Compound, Symmetry, System, Theory, Remark, Result
AuBi, No. 225, -, r2SCAN meta-GGA, -, ΔHf 0.02 eV per atom
Y2ZrRh3, No. 164, "Sr replacing Y, 1/12 substitution", r2SCAN meta-GGA, -, substitutional energy 1.59 eV
Mo3Cu4Al4, No. 8, "Ag replacing Cu (site 4 of 4), 1/12 substitution", HSE06 hybrid DFT, -, DOS near EF (about ±0.4 eV) 0.313 states/eV per atom
WTi2C2Si, No. 194, "Bi replacing Si, 1/8 substitution", BEEF-vdW, doubtful: it includes the strain energy of another functional's geometry, substitutional energy 1.74 eV
TiTaCu, P4/nmm, "(100) surface, 6.4 Å film", DFT (PBEsol), -, DOS near EF (about ±0.2 eV) 1.039 states/eV per atom
Nb3MnSe6, No. 182, "S replacing Se, 1/24 substitution", r2SCAN meta-GGA, -, substitutional energy -0.47 eV
ordered Sc0.5Al0.5N, No. 156, "(11-20)-oriented surface, d_slab = 6.6 Å", HSE06 hybrid DFT, -, calculated minimum vertical band gap 3.378 eV
Y2PtGa2, C2/m, -, r2SCAN meta-GGA, -, DOS near EF (about ±0.2 eV) 0.529 states/eV per atom
gamma-magnesium orthogermanate, -, -, DFT-LDA, -, harmonic mean of the directional hole effective masses 0.898 m₀
ZrSeH2, No. 160, -, HSE06 hybrid DFT, -, cell parameter a 3.495 angstrom; unit-cell parameter c 13.81 angstrom; D_calc 5.873 g/cc; mean nearest-neighbor separation 2.178 angstrom; mean nearest-neighbour (NN) distance of zirconium for a coordination number of 6 2.098 angstrom
ordered GaP0.25As0.75, No. 115, "neutral vacancy on the P sublattice, 32-atom supercell", r2SCAN meta-GGA, doubtful, M_tot per cell 0.333 μB; max. atomic spin moment ms 0.041 μB
HfZrV2S8, No. 12, "2D sheet, layer count 2", r²SCAN+D3(BJ), -, mean nearest-neighbor separation 2.373 angstrom; out-of-plane distance between the outermost atoms 8.664 angstrom; average layer spacing d_avg 5.756 angstrom
ordered Zr0.8Ti0.2C, No. 139, -, PET-OMat-S (machine-learned potential), -, K0 216 GPa
Hf2GaC, R3m, "neutral Ga-on-C antisite, 28-atom cell, from the pure elements", MS1, doubtful: it includes the strain energy of another functional's geometry, formation energy 4.06 eV
InAlPSb, No. 8, "neutral vacancy on the P sublattice (site 1 of 4), vs. pure elements, 32 atoms/cell", HSE06 hybrid DFT, doubtful: it includes the strain energy of another functional's geometry, formation energy 2.74 eV
melilite-type Ba2CuGe2O7, -, "(100)-oriented surface, d_slab = 8.5 Å", HSE06 hybrid DFT, -, EA 2.64 eV